Computed values

crystal; symmetry; system; functional; result
ordered Hf₀.₅Ti₀.₅SSe; Pm; isolated sheet, 1-layer-thick film; r2SCAN+rVV10; valence band maximum below the vacuum level 5.70 eV
B4 MgO; -; neutral oxygen interstitial, Mg-rich environment, 36 atoms per supercell; MACE-MPA-0 (machine-learned potential); E_form 6.61 eV
HfTiO4; Pmn21; (100) surface, 5.8 Å film; GGA-PBEsol; "mean NN distance 1.836 Å; slab thickness between the outermost nuclei 5.125 Å; shortest interatomic distance d_min 1.801 Å"
delta-WN; P-6m2; neutral N vacancy, 36-atom cell; GGA-PBEsol; near-Fermi-level density of states (DOS, window half-width ≈ 0.4 eV) 0.459 states/eV per atom